Calculated properties

[rev-vdW-DF2] bare Pt(111), ordered monolayer of the alkyne C8H6 (R-C≡CH → RCC* + ½ H2, R = phenyl), 3.75 molecules per nm², 1 per cell (remark: this kind of calculation missed its lab check; such changes were mostly too negative): change in work function on coating = -2.43 eV
[r²SCAN+rVV10 on rev-vdW-DF2 geometries] clean (001) surface of monoclinic ZrO2, ordered monolayer of the sulfonic acid C8H18O3S (R-SO3H → RSO3* + H*, R = octyl, H* on a surface anion), molecules packed at 3.73 per nm², 1 to a cell (remark: this kind of calculation missed its lab check; such changes were mostly too negative; the surface may rebuild to a lower form): change in work function on coating (the step in the vacuum level, with no band bending) = -0.96 eV
[optB88-vdW on rev-vdW-DF2 geometries] hydroxylated rutile SnO2(110), with 4.7 terminal OH and 4.7 bridging OH per nm², ordered monolayer of the aminosilane C12H29NSi (O-H* + R-SiMe2(NMe2) → O-SiMe2R* + HNMe2, R = octyl), molecules packed at 2.33 per nm², 1 to a cell (remark: this kind of calculation missed its lab check; sensitive to the slab's thickness; such changes were mostly too negative): change in work function on coating (the step in the vacuum level, with no band bending) = -0.25 eV
[r²SCAN+rVV10 on rev-vdW-DF2 geometries] clean RuAl(110), ordered monolayer of the phosphonic acid C11H25O4P (R-PO(OH)2 → RPO3H* + ½ H2, R = 11-hydroxyundecyl), molecules packed at 3.19 per nm², 2 to a cell (remark: this kind of calculation missed its lab check; r2SCAN+rVV10's magnetism here may be an artefact; such changes were mostly too negative): change in work function on coating = -0.69 eV